| formula | symmetry | functional | result |
|---|---|---|---|
| tetragonal Pt₅CuZn₄ | #123 | r2SCAN | unscreened plasma energy of free electrons 7.13 eV; least unscreened plasma energy over polarisations 6.82 eV; plasmonic quality −ε1/ε2 at 633 nm 0.30; sunlight absorbed by an opaque piece 34 %; daylight through a 10 nm film 27 %; width of hyperbolic range 0.00 eV |
| orthorhombic Ta₂Ru₃Pd₃ | #47 | r2SCAN | unscreened plasma energy of free electrons 4.89 eV; least unscreened plasma energy over polarisations 3.90 eV; lowest plasmon 9.78 eV; sunlight absorbed by an opaque piece 38 %; daylight through a 10 nm film 10 %; width of hyperbolic range 0.00 eV |
| hexagonal LaAuZn | #187 | r2SCAN | unscreened plasma energy of free electrons 4.62 eV; least unscreened plasma energy over polarisations 3.96 eV; lowest plasmon 12.29 eV; plasmonic quality −ε1/ε2 at 633 nm 0.95; sunlight absorbed by an opaque piece 33 %; daylight through a 10 nm film 41 % |
| trigonal CrMnAlC | #164 | r2SCAN | unscreened plasma energy of free electrons 3.03 eV; least unscreened plasma energy over polarisations 1.03 eV; lowest plasmon 14.22 eV; sunlight absorbed by an opaque piece 49 %; daylight through a 10 nm film 23 %; width of hyperbolic range 0.11 eV |
| tetragonal Ca₂MgPt₃Al₄ | #115 | r2SCAN | unscreened plasma energy of free electrons 5.02 eV; least unscreened plasma energy over polarisations 3.28 eV; lowest plasmon 14.13 eV; plasmonic quality −ε1/ε2 at 633 nm 1.3; sunlight absorbed by an opaque piece 28 %; daylight through a 10 nm film 39 % |
| tetragonal Fe₂MnSi | #123 | r2SCAN | unscreened plasma energy of free electrons 2.93 eV; least unscreened plasma energy over polarisations 2.85 eV; lowest plasmon 19.91 eV; plasmonic quality −ε1/ε2 at 633 nm 0.14; sunlight absorbed by an opaque piece 39 %; daylight through a 10 nm film 19 % |
| Ni2ZnGe | Fm-3m | r2SCAN | unscreened plasma energy of free electrons 6.96 eV; lowest plasmon 19.20 eV; sunlight absorbed by an opaque piece 41 %; daylight through a 10 nm film 34 %; mean interband ε2 from 800 to 2500 nm 3.9 |
| rhombohedral Fe₂CuAl₂ | #166 | r2SCAN | unscreened plasma energy of free electrons 3.39 eV; least unscreened plasma energy over polarisations 2.19 eV; lowest plasmon 17.38 eV; sunlight absorbed by an opaque piece 43 %; daylight through a 10 nm film 21 %; width of hyperbolic range 0.00 eV |